Simulation summary

diamond cubic Si [Fd-3m], indium–carbon defect pair (In_Si–C_Si), charge -1, C3v symmetry, local vibrational mode: the 2nd highest of 2 / RPBE at r2SCAN's lattice / harmonic vibrational frequency (64-site supercell, single k-point): 533 cm-1
trimethylsilylated amorphous SiO2 (2.1 OSiMe3 nm⁻², 2.1 OH nm⁻²), band of the rock of CH3 bonded to Si (mixed with the antisymmetric Si-C stretch of CH3 bonded to Si; motion of the slab's own bonds; the 3rd highest in wavenumber of 3 such; 10 modes per cell), 1.5 nm² surface cell / rev-vdW-DF2 (remark: such values missed their lab check in r2SCAN+rVV10; one small patch, and a learned potential made the glass; less sure, as it couples to atoms that were held) / intensity-weighted mean harmonic frequency: 676 cm-1